DFT results

We ran HSE06 on BiThTiTaO8 in I-4 and found that its net magnetic moment μ is 0.0 μB per atom.

We ran r2SCAN+U on SrGdCrO4 in C2/m, No. 12 and found that its net magnetic moment μ is 1.0 μB per atom.

When NaBaMnRuO6 in F-43m, No. 216 is calculated with r2SCAN, the net magnetic moment μ is 0.0 μB per atom.

We ran r2SCAN on TlAgF6 in P4/mnc and found that its net magnetic moment μ is 0.0 μB per atom.

We ran r2SCAN on ZrPd3 in Pm-3m and found that its net magnetic moment μ is 0.0 μB per atom.

When HfCo5 in P6/mmm, No. 191 is calculated with PBE, the net magnetic moment μ is 1.1 μB per atom.

When LaMgPt2Si in P4/nmm is calculated with PBE, the net magnetic moment μ is 0.0 μB per atom.

When LiCaLuAu in F-43m, No. 216 is calculated with r2SCAN, the net magnetic moment μ is 0.0 μB per atom.

We ran r2SCAN on Fe3Sc2Ga3S12 in P6_3, No. 173 (remark: the magnetic order is undecided) and found that its net magnetic moment μ is 0.2 μB per atom.

When EuCu3Fe4O12 in Im-3, No. 204 is calculated with r2SCAN, the net magnetic moment μ is 0.4 μB per atom.

When Y2B3C5 in Amm2 is calculated with PBE, the net magnetic moment μ is 0.0 μB per atom.

We ran r2SCAN+U on RbMnOCl2 in I4/mcm, No. 140 and found that its net magnetic moment μ is 0.0 μB per atom.

We ran r2SCAN on Y4MgCu2Bi in I4/mcm and found that its net magnetic moment μ is 0.0 μB per atom.

We ran PBE on D019 Ti3Ga in P63/mmc and found that its net magnetic moment μ is 0.0 μB per atom.

We ran HSEsol on Li2BaAs2 in Immm and found that its net magnetic moment μ is 0.0 μB per atom.

We ran r2SCAN on MgPH2Br in I2_12_12_1, No. 24 and found that its net magnetic moment μ is 0.0 μB per atom.

When MgAlO(PO4) in C2/m, No. 12 is calculated with r2SCAN, the net magnetic moment μ is 0.0 μB per atom.

We ran PBE on Ag2Mn3F12 in P-4m2 and found that its net magnetic moment μ is 0.6 μB per atom.

We ran r2SCAN+rVV10 on La4PI5 in C2/m, No. 12 and found that its net magnetic moment μ is 0.0 μB per atom.

We ran r2SCAN on KNiCrF6 in Imma and found that its net magnetic moment μ is 0.1 μB per atom.

When Na2SnGe2O7 in P-1, No. 2 is calculated with r2SCAN, the net magnetic moment μ is 0.0 μB per atom.

When NaMnB2O5 in P1, No. 1 is calculated with r2SCAN+U, the net magnetic moment μ is 0.4 μB per atom.

We ran r2SCAN+rVV10 on Na2ZrO3 in C2/m, No. 12 and found that its net magnetic moment μ is 0.0 μB per atom.

When Ti4TaC2N3 in R-3m, No. 166 is calculated with r2SCAN, the net magnetic moment μ is 0.0 μB per atom.